We ran r2SCAN on CaFe$_{2}$P$_{2}$ (space group I4/mmm) and found that its elastic stiffness C11 is 165 GPa, its elastic stiffness C12 is 38.8 GPa, its elastic stiffness C13 is 39.9 GPa, its elastic stiffness C33 is 57.0 GPa, its elastic stiffness C44 is 33.0 GPa and its elastic stiffness C66 is 68.8 GPa.
When ScZr$_{3}$Ir$_{4}$ (space group Pmmm) is calculated with r2SCAN, the elastic stiffness C44 is 54.6 GPa, the elastic stiffness C55 is 62.6 GPa and the elastic stiffness C66 is 62.6 GPa.
When Ca$_{8}$Mg$_{2}$Pt (space group C2/m) is calculated with r2SCAN, the elastic stiffness C46 is 4.4 GPa.
When Zr4Fe2N (space group Fd-3m) is calculated with r2SCAN, the elastic stiffness C11 is 238 GPa, the elastic stiffness C12 is 83.1 GPa and the elastic stiffness C44 is 64.5 GPa.